Calculated properties

| crystal | space group | case | functional | result |
|---|---|---|---|---|
| monoclinic LiDyO2 | P21/c | - | r2SCAN | me* (DOS) 0.47 m_e; 300 K effective density of conduction-band states NC 8.1e+18 cm^-3; E_CB2 − E_CB1 1.28 eV; hole effective mass mh* 1.7 m_e; hole density-of-states effective mass 5.7 m_e; effective DOS Nv (T = 300 K) 3.4e+20 cm^-3 |
| tetragonal Rh3IrZn2 | P4/mmm | 193Ir nuclear gamma resonance (NGR) spectrum | r2SCAN | isomeric shift of iridium referred to Ir metal 0.38 mm/s |
| monoclinic Hf6CO | C2/m | - | r2SCAN | plasma frequency ωp 3.08 eV; √⟨v_F²⟩ 3.45 ×10⁵ m/s; resistivity–mean free path product (ρλ) 19.8 ×10⁻¹⁶ Ω m²; lowest free-carrier plasma energy 2.44 eV; highest plasma frequency ωp in any direction 3.98 eV; ρ0λ along the best axis 12.1 ×10⁻¹⁶ Ω m² |
| monoclinic AsSe2 | C2/m | - | r2SCAN+rVV10 | hole density-of-states effective mass 1.2 m_e; effective DOS Nv (T = 300 K) 3.4e+19 cm^-3; energy offset between the first and second valence bands 0.12 eV |
| tetragonal LaSc5Al4 | P4/mmm | - | r2SCAN | Sc–Al nearest-neighbor distance 2.92 angstrom; closest La–La contact distance 3.37 angstrom |
| Ca3MgPd8 | R3m | - | r2SCAN | Im ε_inter at ħω = 3 eV 9.8; Im ε_inter at ħω = 5 eV 5.0 |
| orthorhombic Hf2N2S | Immm | - | r2SCAN | absolute value of eQV_zz/h at the nitrogen nucleus 0.340 MHz; highest zero-field quadrupole resonance frequency of the N nuclei 0.318 MHz; EFG tensor eigenvalue Vzz for S -3.83 ×10²¹ V/m²; S-site field-gradient asymmetry parameter 0.67; absolute value of eQV_zz/h at the sulfur nucleus 6.43 MHz; highest zero-field quadrupole resonance frequency of the S nuclei 3.45 MHz |
| Ti2Te3 | P21/m | - | r2SCAN+rVV10 | electron occupation of the 3d subshell per titanium atom 2.9; occupied Ti 3d band centre relative to EF -2.01 eV; electron occupation of the 5s subshell per tellurium atom 1.8; occupied Te 5s band centre relative to EF -11.54 eV; electron occupation of the 5p subshell per tellurium atom 4.5; occupied Te 5p band centre relative to EF -3.19 eV |
| YNi2Al10 | Cmcm | - | r2SCAN | mean atomic volume 15.5 Å³/atom |
| rhombohedral CaCu4As2 | R-3m | - | r2SCAN | second-order elastic constant C11 177 GPa; second-order elastic constant C12 76.2 GPa; second-order elastic constant C13 45.2 GPa; second-order elastic constant C33 137 GPa; second-order elastic constant C44 19.9 GPa; second-order elastic constant C14 29.7 GPa |
| rhombohedral Fr2AmTe3O12 | R-3m | - | r2SCAN | Te–O nearest-neighbor distance 1.88 angstrom; Am–O nearest-neighbor distance 2.19 angstrom; Fr–O nearest-neighbor distance 3.25 angstrom |
| rhombohedral La2MgNiO6 | R-3 | - | r2SCAN+U | me* (DOS) 2.8 m_e; 300 K effective density of conduction-band states NC 1.2e+20 cm^-3; E_CB2 − E_CB1 0.69 eV; hole effective mass mh* 2.7 m_e; hole density-of-states effective mass 2.9 m_e; effective DOS Nv (T = 300 K) 1.2e+20 cm^-3 |